Computed values

According to SevenNet-l3i5 (machine-learned potential), SnMg2O4 in Pbam, orthorhombic has a ΔH_f of -2.2 eV per atom. Experiment gives CrSi2 (P6222) a formation enthalpy of -23.1 kcal/mol, or -0.334 eV/atom (298 K). At the r2SCAN level, CrSi2 in Fddd, orthorhombic shows a ΔH_f of -0.2 eV per atom. At the r2SCAN level, BiPd12Y2Sb in I4/mmm, tetragonal shows a ΔH_f of -0.6 eV per atom. At the PBEsol level, InSc3N2 in P63/mmc, hexagonal shows a ΔH_f of -1.6 eV per atom. According to PET-OMAD-S (machine-learned potential), MoHfN2 in P-6m2, hexagonal has a ΔH_f of -1.1 eV per atom. At the HSE06 level, Sc4Ti2Zn7 in R3m (remark: doubtful: it includes the strain energy of another functional's geometry) shows a ΔH_f of -0.2 eV per atom. According to PET-OMat-S (machine-learned potential), NbZr3C2N2 in P-6m2, hexagonal has a ΔH_f of -1.2 eV per atom. At the HSE06 level, In3PdCa3Ge2 in P-62m, hexagonal (remark: doubtful: it includes the strain energy of another functional's geometry) shows a ΔH_f of -0.7 eV per atom. At the WC level, BaCu2O2 in I41/amd (remark: doubtful: it includes the strain energy of another functional's geometry) shows a ΔH_f of -1.3 eV per atom. At the LDA level, InGaSTe in P-3m1 (remark: doubtful: it includes the strain energy of another functional's geometry) shows a ΔH_f of -0.3 eV per atom. According to PET-OMAD-S (machine-learned potential), Zr2N2Te in P63/mmc, hexagonal has a ΔH_f of -1.6 eV per atom. At the mBEEF level, GaAl2InBP5 in Cm, monoclinic (remark: doubtful: it includes the strain energy of another functional's geometry) shows a ΔH_f of -0.3 eV per atom. At the PET-OMat-S (machine-learned potential) level, Sc4CSe2S in I-4m2, tetragonal shows a ΔH_f of -1.4 eV per atom. At the PET-OMAD-S (machine-learned potential) level, Al3Cu12Ge in Im-3m, cubic shows a ΔH_f of -0.1 eV per atom. According to PBEsol+D3(BJ), a 2D sheet of Ga2TeSe in P3m1, trigonal (1 layer) has a ΔH_f of -0.3 eV per atom. At the OFR2 level, W2Ru2CoPdSi6 in Fmm2 (remark: doubtful: it includes the strain energy of another functional's geometry) shows a ΔH_f of -0.2 eV per atom. At the HSE06 level, AgBiSTe in P4/nmm (remark: doubtful: it includes the strain energy of another functional's geometry) shows a ΔH_f of -0.2 eV per atom. According to PET-OMat-S (machine-learned potential), Ni4Pd4Pt in I4/mmm, tetragonal has a ΔH_f of 0.0 eV per atom. According to HSE06, GaAl4As2Sb3 in I-4m2 has a ΔH_f of -0.4 eV per atom. At the PBEsol level, Pt12Si3Ge in Cm, monoclinic shows a ΔH_f of -0.5 eV per atom. According to optB86b-vdW, MoTaSi in Pnma, orthorhombic (remark: doubtful: it includes the strain energy of another functional's geometry) has a ΔH_f of -0.4 eV per atom. At the RPA@r2SCAN level, Nb2Cr3Mo in R-3m shows a ΔH_f of 0.0 eV per atom. At the TM level, TaTi2Ni3Al18 in C2 (remark: doubtful: it includes the strain energy of another functional's geometry) shows a ΔH_f of -0.3 eV per atom. At the r2SCAN level, Mg2Cd2SeTe3 in Pm shows a ΔH_f of -0.9 eV per atom.